Calculated properties

According to PBEsol, Mn2Ge(10-10) (P-62m) (22.3 Å thick film) has a net magnetic moment μ of 1.87 μB per atom.
According to BEEF-vdW, the (101) surface of PdFeOTe (P4/nmm) (3.5 Å film) (remark: doubtful: the cells may differ in a second way, such as a distortion that only some of them made, so their differences needn't come from the stated change) has a net magnetic moment μ of 0.85 μB per atom.
At the HSE06 level, V2TiHfO8 (Pm) shows a net magnetic moment μ of 0.17 μB per atom.
According to HSE06, SnAgDy (P63mc) has a net magnetic moment μ of 1.57 μB per atom.
According to LAK, Fe2PtPdSiGe (P4mm) has a net magnetic moment μ of 0.75 μB per atom.
At the PBEsol level, beta-BiFeO3 (Pnma) (remark: not the ground state) shows a net magnetic moment μ of 0.68 μB per atom. In experiments on BiFeO3 (perovskite), the saturation moment per atom is 0.01 μB (in a saturating field, 5 K, weak ferromagnetism of canted antiferromagnet, epitaxial film, SQUID magnetometry).
According to HSE06, CuNi2Ru(11-20) (R3m) (6.4 Å thick film) (remark: doubtful) has a net magnetic moment μ of 0.75 μB per atom.
At the r2SCAN level, FeCr4 (C2/m) shows a net magnetic moment μ of 0.50 μB per atom.
At the HSEsol level, AgAuMn(110) (I4mm) (4.7 Å thick film) shows a net magnetic moment μ of 1.58 μB per atom.
At the r2SCAN level, Al3CuCo(11-20) (R3m) (6.8 Å thick film) shows a net magnetic moment μ of 0.33 μB per atom.
At the HSE12 level, Cr2Ag2SiS6 (C2/m) (remark: not the ground state) shows a net magnetic moment μ of 0.55 μB per atom.
At the r²SCAN-L level, RuI3 (ruthenium(III) iodide) (P-31m) shows a net magnetic moment μ of 0.24 μB per atom.